Compound; Space group; Case; Method; Remark; Surface energy σ [J m-2]
211 MAX phase AlTa2C; -; (10-10) surface, t_film = 13.3 Å; HSEsol+SOC; doubtful: it includes the strain energy of another functional's geometry; 3.45
Al5NiFe4; P4/mmm; (110) surface, t_film = 4.0 Å; HSE06; doubtful: it includes the strain energy of another functional's geometry; 1.00
Al3InP2Sb2; P3m1; (11-20) surface, t_film = 8.3 Å; SCAN+rVV10; doubtful: it includes the strain energy of another functional's geometry; 0.67
Co3AuSn2; P-3m1; (10-10) surface, 7.5 Å film; r2SCAN; -; 0.76
Fe2ThSi2; I4/mmm; (100) surface, t_film = 4.0 Å; MACE-MPA-0 (machine-learned potential); -; 1.83
monoclinic sodium antimony disulfide; C2/c; (001) surface, t_film = 14.2 Å; PET-OMAD-S+D3(BJ) (machine-learned potential); -; 0.53
Cu5Rh; P4/mmm; (101) surface, t_film = 10.0 Å; BLYP; doubtful: it includes the strain energy of another functional's geometry; 1.30
Mn2FeCo; I4/mmm; (100) surface, 3.4 Å film; HSE06; doubtful: it includes the strain energy of another functional's geometry; 0.01